Computed values

crystal & symmetry & system & expt. & method & result \\
\hline
Sr3WN4 & P-421c & gap: own, wavelength: 589, thickness: 500 & - & r²SCAN with independent particles and r²SCAN's gap & spread of the onset of absorption between polarisations 0.11 eV; absorption coefficient at 589 nm 0.00 per μm; limiting solar efficiency of a film 500 nm thick 7.6 %; electronic permittivity by independent particles 5.82 \\
MgGe2As2S2 & P-3m1 & gap: HSE06, wavelength: 589, thickness: 500 & - & r²SCAN+rVV10 with independent particles and HSE06's gap & spread of the onset of absorption between polarisations 0.57 eV; absorption coefficient at 589 nm 3.03 per μm; limiting solar efficiency of a film 500 nm thick 22.1 %; electronic permittivity by independent particles 8.43 \\
NbNBr2 & Imm2 & - & - & r²SCAN+D4 with independent particles and HSE06's gap & spread of the onset of absorption between polarisations 0.62 eV \\
SbI2F & Imm2 & - & - & r²SCAN with independent particles and HSE06's gap & spread of the onset of absorption between polarisations 0.26 eV \\
SiP2OF2 & P1 & gap: HSE06, wavelength: 589, thickness: 500 & - & r²SCAN+rVV10 with independent particles and HSE06's gap & spread of the onset of absorption between polarisations 2.04 eV; absorption coefficient at 589 nm 5.09 per μm; limiting solar efficiency of a film 500 nm thick 31.2 %; electronic permittivity by independent particles 4.82 \\
LuAlF6 & R-3 & gap: HSE06, wavelength: 589, thickness: 500 & - & r²SCAN with independent particles and HSE06's gap & spread of the onset of absorption between polarisations 0.01 eV; absorption coefficient at 589 nm 0.00 per μm; electronic permittivity by independent particles 1.94; Abbe number 122.4 \\
BaAg2S2 & P-3m1 & gap: HSE06, wavelength: 589, thickness: 500 & - & r²SCAN with independent particles and HSE06's gap & spread of the onset of absorption between polarisations 0.14 eV; absorption coefficient at 589 nm 1.87 per μm; limiting solar efficiency of a film 500 nm thick 21.6 %; electronic permittivity by independent particles 6.10 \\
BaAlSnH & P3m1 & - & - & an independent-particle absorption spectrum (r²SCAN, shifted to G0W0's gap) & spread of the onset of absorption between polarisations 0.00 eV; limiting solar efficiency of a film 500 nm thick 18.0 %; absorption coefficient at 1064 nm 0.00 per μm; birefringence at 1064 nm 0.558; refractive index at 1064 nm 3.74; calculated height of the onset of absorption above the band gap 0.51 eV \\
Ca3SbH(BH4)2 & P21 & gap: HSE06, wavelength: 589, thickness: 500 & - & r²SCAN with independent particles and HSE06's gap & spread of the onset of absorption between polarisations 0.19 eV; absorption coefficient at 589 nm 0.00 per μm; limiting solar efficiency of a film 500 nm thick 8.0 %; electronic permittivity by independent particles 4.61 \\
Na2AuAs & Cmcm & gap: G0W0, wavelength: 589, thickness: 100 & - & r²SCAN with independent particles and G0W0's gap & spread of the onset of absorption between polarisations 0.60 eV; absorption coefficient at 589 nm 23.26 per μm; limiting solar efficiency of a film 100 nm thick 24.0 %; electronic permittivity by independent particles 11.42 \\
LuScW2N6 & Pc & gap: HSE06, wavelength: 800, thickness: 500 & - & r²SCAN+rVV10 with independent particles and HSE06's gap & spread of the onset of absorption between polarisations 0.14 eV; absorption coefficient at 800 nm 0.00 per μm; limiting solar efficiency of a film 500 nm thick 17.2 %; electronic permittivity by independent particles 11.37 \\
RaHfS3 & I4/mcm & gap: HSE06, wavelength: 589, thickness: 500 & - & r²SCAN+rVV10 with independent particles and HSE06's gap & spread of the onset of absorption between polarisations 0.04 eV; absorption coefficient at 589 nm 3.18 per μm; limiting solar efficiency of a film 500 nm thick 20.3 %; electronic permittivity by independent particles 7.41 \\
Ba2ZnO2I2 & C2/m & gap: HSE06, wavelength: 589, thickness: 500 & - & r²SCAN+rVV10 with independent particles and HSE06's gap & spread of the onset of absorption between polarisations 0.21 eV; absorption coefficient at 589 nm 0.00 per μm; electronic permittivity by independent particles 4.04; Abbe number 26.2 \\
Sr13Sn5Te18 & Cm & gap: HSE06, wavelength: 589, thickness: 500 & - & r²SCAN+rVV10 with independent particles and HSE06's gap & spread of the onset of absorption between polarisations 0.85 eV; absorption coefficient at 589 nm 13.20 per μm; limiting solar efficiency of a film 500 nm thick 31.3 %; electronic permittivity by independent particles 8.68 \\
cubic scandium(III) oxide & Ia-3 & gap: HSE06, wavelength: 589, thickness: 500 & electronic permittivity 4 (from n squared) & r²SCAN+rVV10 with independent particles and HSE06's gap & spread of the onset of absorption between polarisations 0.00 eV; absorption coefficient at 589 nm 0.00 per μm; electronic permittivity by independent particles 3.92; Abbe number 41.2 \\
Mg6Al6Ge4S19 & Pm & gap: HSE06, wavelength: 589, thickness: 500 & - & r²SCAN+rVV10 with independent particles and HSE06's gap & spread of the onset of absorption between polarisations 0.53 eV; absorption coefficient at 589 nm 0.00 per μm; limiting solar efficiency of a film 500 nm thick 6.5 %; electronic permittivity by independent particles 5.47 \\
zircon-type LuVO4 & I41/amd & - & - & an independent-particle absorption spectrum (r²SCAN, shifted to HSE06's gap) & spread of the onset of absorption between polarisations 0.05 eV; absorption coefficient at 589 nm 0.00 per μm; birefringence at 589 nm 0.175; calculated height of the onset of absorption above the band gap 0.27 eV \\
Li2CuAlAs2 & P-4m2 & gap: HSE06, wavelength: 589, thickness: 500 & - & r²SCAN with independent particles and HSE06's gap & spread of the onset of absorption between polarisations 0.35 eV; absorption coefficient at 589 nm 7.23 per μm; limiting solar efficiency of a film 500 nm thick 26.1 %; electronic permittivity by independent particles 9.96 \\
K2SnI4 & C2/m & gap: HSE06, wavelength: 589, thickness: 500 & - & r²SCAN with independent particles and HSE06's gap & spread of the onset of absorption between polarisations 1.15 eV; absorption coefficient at 589 nm 0.00 per μm; limiting solar efficiency of a film 500 nm thick 8.7 %; electronic permittivity by independent particles 3.74 \\
MgBeSi2C3 & P63/mmc & gap: HSE06, wavelength: 589, thickness: 500 & - & r²SCAN with independent particles and HSE06's gap & spread of the onset of absorption between polarisations 0.59 eV; absorption coefficient at 589 nm 0.00 per μm; limiting solar efficiency of a film 500 nm thick 0.2 %; electronic permittivity by independent particles 6.87 \\
RbNbB6O12 & R-3c & gap: HSE06, wavelength: 196, thickness: 500 & - & r²SCAN+rVV10 with independent particles and HSE06's gap & spread of the onset of absorption between polarisations 0.04 eV; absorption coefficient at 196 nm 81.30 per μm; electronic permittivity by independent particles 2.96; Abbe number 39.4 \\
NaNbO2 & P63/mmc & - & - & r²SCAN with independent particles and HSE06's gap & spread of the onset of absorption between polarisations 0.34 eV \\
brizziite (sodium metaantimonate) & - & gap: HSE06, wavelength: 589, thickness: 500 & - & r²SCAN with independent particles and HSE06's gap & spread of the onset of absorption between polarisations 0.05 eV; absorption coefficient at 589 nm 0.00 per μm; electronic permittivity by independent particles 3.08; Abbe number 42.2 \\
diboron trisulfide (B2S3) & P1 & gap: G0W0, wavelength: 589, thickness: 500 & - & r²SCAN with independent particles and G0W0's gap & spread of the onset of absorption between polarisations 0.17 eV; absorption coefficient at 589 nm 0.00 per μm; electronic permittivity by independent particles 4.11; Abbe number 17.0 \\
lithium scandium oxide (LiScO2) & I41/amd & gap: HSE06, wavelength: 589, thickness: 500 & - & r²SCAN+rVV10 with independent particles and HSE06's gap & spread of the onset of absorption between polarisations 0.14 eV; absorption coefficient at 589 nm 0.00 per μm; electronic permittivity by independent particles 3.65; Abbe number 43.1 \\
K12Ti2SiS12 & P-421c & gap: HSE06, wavelength: 589, thickness: 500 & - & r²SCAN with independent particles and HSE06's gap & spread of the onset of absorption between polarisations 0.09 eV; absorption coefficient at 589 nm 0.00 per μm; electronic permittivity by independent particles 3.70; Abbe number 16.7 \\
Bi4O7 & P-1 & gap: HSE06, wavelength: 589, thickness: 500 & - & r²SCAN+rVV10 with independent particles and HSE06's gap & spread of the onset of absorption between polarisations 0.21 eV; absorption coefficient at 589 nm 0.00 per μm; limiting solar efficiency of a film 500 nm thick 12.8 %; electronic permittivity by independent particles 5.83 \\